Computed values

| formula | space group | functional | plasma energy of the carriers of each spin [eV] | per-spin electronic density of states D(E_F) [per eV per atom] | electron-phonon coupling strength for carriers of either spin | λ_tr (each spin) |
|---|---|---|---|---|---|---|
| GdSnO | P4/nmm | PBEsol | 3.4 | 0.10 | 0.47 | 0.58 |